Crystal, Symmetry, Theory, Remark, ΔEf [eV atom⁻¹]
TiZn2Al, "P4/mmm, No. 123", RPA@r²SCAN, -, -0.32
Ru3Cu2Ag, "P3m1, No. 156", MACE-MPA-0 (machine-learned potential), -, 0.26
InGa3AsSb3, "P3m1, No. 156", PET-MAD-S 1.6 (machine-learned potential), -, -0.23
In2SiGeO7, "Imma, No. 74", r²SCAN+D3(BJ)-ATM, -, -2.16
Sr2ScTaO6, "I4/m, No. 87", DFT-r2SCAN, -, -3.51
HfTa2NbC4, "P4/mmm, No. 123", DFT-r2SCAN, -, -0.84
Nb3In, "Cmmm, No. 65", DFT (LDA), doubtful: it includes the strain energy of another functional's geometry, 0.03
FeCu2Zn4, "I4/mmm, No. 139", optB86b-vdW, doubtful: it includes the strain energy of another functional's geometry, 0.09
La2RhAu, "R3m, No. 160", DFT-r2SCAN, -, -0.80
PNO2F6, "Cmmm, No. 65", r²SCAN+D3(BJ), -, -1.96
Ta2V4AsP5, "Cm, No. 8", DFT-PBEsol, -, -0.88
Hf2Se4I3Br, "P1, No. 1", r²SCAN+D3(BJ)-ATM, -, -1.17